Simulation summary

With PBE, we obtain for Cd2SeTe in P3m1 a formation enthalpy of -0.53 eV atom⁻¹.